CoBr⁻ + CO channel of dissociative attachment to CoBr(CO) in the gas phase by CCSD(T)//ωB97X-D3(BJ) (remark: not checked against measurements; a ground state's spin is unsure) -> thermochemical threshold Eth(0 K) 0.38 eV
YH(NH2)⁺ formation from gas-phase YH2(NH2) (e⁻ + YH2(NH2) → YH(NH2)⁺ + H + 2e⁻) by B2GP-PLYP-D3(BJ)//ωB97X-D3(BJ) (remark: not checked against measurements) -> thermochemical threshold Eth(0 K) 8.74 eV
gas-phase dissociative ionization e⁻ + AlCl2(StBu) → AlCl2⁺ + StBu + 2 e⁻ by r²SCAN-D4//ωB97X-D3(BJ) (remark: not checked against measurements) -> thermochemical threshold Eth(0 K) 11.64 eV
gas-phase ion-pair formation e⁻ + AlMe(acac) → Al(acac)⁺ + CH3⁻ + e⁻, acac: acetylacetonato by B2GP-PLYP-D3(BJ)//ωB97X-D3(BJ) (remark: not checked against measurements) -> thermochemical threshold Eth(0 K) 8.62 eV